Computed values

r2SCAN gives Cu2SnSiO6 [Pmm2] (remark: not the ground state; doubtful: it relaxed to a cell whose proportions differ from the given one's by over 8%; without LO-TO splitting) a highest zone-center phonon of 960 cm-1.
r2SCAN+D3(BJ) gives HfS₆SnTi [R3] (remark: without LO-TO splitting) a highest zone-center phonon of 343 cm-1.
PBEsol predicts that NaSnH [P21/m] (remark: without LO-TO splitting) has a highest zone-center phonon of 1376 cm-1.
PBEsol gives BiNaS₂ [R3̄m] (at the lattice parameters of NaBiSe₂) (remark: without LO-TO splitting) a highest zone-center phonon of 227 cm-1.